Simulation summary

At the DFT-r2SCAN level, hexagonal Zr4AuC2Sb (P-6m2) shows an elastic stiffness C44 of 41.9 GPa.